{"formula": "3C-silicon carbide", "case": "interstitial chromium diffusion, +1 charge state, unpaired electrons: 5", "xc": "hybrid DFT (HSE06)", "migration barrier (in all three dimensions) [eV]": 2.90}